Compound & System & Method & Result \\
\hline
initially bare monoclinic WO3(001), after replacing 0.9 O per nm² by 2 Br each & 1.08 nm² cell & rev-vdW-DF2//r2SCAN+rVV10 & change in vacuum level on surface modification, aligned to the potential in the slab interior 0.10 eV \\
initially bare Cu(111), then modified (added Cl: 9.1 per nm²) & recoil ejection of Cl from the surface, kick along the outward normal to the Cl atom, which has 3 Cl-Cu bonds to the surface and is outermost, 0.66 nm² cell at 0 K, one trajectory after a recoil of 3.021 eV & r2SCAN molecular dynamics & atomic-sphere-projected spin magnetic moment of the chlorine at 14.62 fs into the trajectory 0.00 μ_B; atomic-sphere-projected spin magnetic moment of the chlorine at 28.21 fs into the trajectory 0.00 μ_B; atomic-sphere-projected spin magnetic moment of the chlorine at 48.31 fs into the trajectory 0.00 μ_B; atomic-sphere-projected spin magnetic moment of the chlorine at 73.52 fs into the trajectory 0.36 μ_B; atomic-sphere-projected spin magnetic moment of the chlorine at 100.31 fs into the trajectory 0.45 μ_B \\